formula	system	method	remark	binding energy relative to interstitial H 6.0 Å into amorphous InGaZnO4, bound positive, Fermi level at the amorphous InGaZnO4 valence band edge [eV]	H binding energy relative to interstitial H 6.0 Å into a-InGaZnO4, positive if bound, EF at midgap of a-InGaZnO4 [eV]
nitrogen substituting for oxygen together with added hydrogen near the amorphous SiO2/amorphous InGaZnO4 interface	3.0 Å from interface 1 on the amorphous InGaZnO4 side	HSE06 hybrid DFT	one site in one model; includes a wider rearrangement of the stack; an unsure charge correction; the passivant doesn't stay bonded at the defect; not checked against measurements	0.18	0.18